[PBEsol] Fe2CoPtNi4 (Pmm2), +4.5% strain along the [010] axis, no transverse cell relaxation: calculated band gap = 0.0 eV
[LDA] Al3P2As (P3m1), +0.8% biaxial strain in the (0001) plane: calculated band gap = 1.3 eV
[PBE+D3(BJ)] ordered WS1.5Se0.5 (P-6m2), P-6m2 configuration, 15% heteroatomic pairs: calculated band gap = 0.9 eV
[r2SCAN0] Na6SiWO8 (P2), -1% (100) biaxial strain: calculated band gap = 5.6 eV
[GW (G₀W₀@PBEsol)] ScTaO4 (I-4m2): calculated band gap = 4.2 eV
[r2SCAN+D3(BJ)] PbHgSe2 (R3m): calculated band gap = 0.7 eV
[rev-vdW-DF2] CdSMoO6 (P-421m): calculated band gap = 2.6 eV
[GW (G₀W₀@PBE)] TlCl (Fm-3m), +2.25% strain along the [001] axis, no transverse cell relaxation: calculated band gap = 4.0 eV [experiment: unstrained TlCl (cubic, Pm-3m): band gap = 3.2 eV]